- amorphous InGaZnO4, In atom (neighbours O at 2.09, 2.09, 2.11, 2.15 and 2.29 Å; nearest metal Zn at 3.10 Å; 4.93 Å from the defect) at an O vacancy holding one H (charge 0; as H on metal; the missing O was bonded to 3 In; nearest metals In at 2.0 Å, In at 2.2 Å, In at 2.3 Å, Zn at 3.1 Å and In at 3.1 Å): HSE06 on r2SCAN geometries (remark: a learned potential made the glass; the structure isn't a minimum in HSE06; it may ionize in a larger cell; this form is never the stable one in HSE06) s-projected atomic spin population (PAW sphere) 0.003 electrons, n_p↑ − n_p↓ within the atomic PAW sphere 0.000 electrons, l = 2 spin population in the atom's PAW augmentation sphere 0.000 electrons